Calculated properties

According to r²SCAN+rVV10, Tl4I3Cl [Cm] has a mean distance from I to its 7 nearest neighbours of 3.553 Å and a mean distance from Cl to its 7 nearest neighbours of 3.438 Å.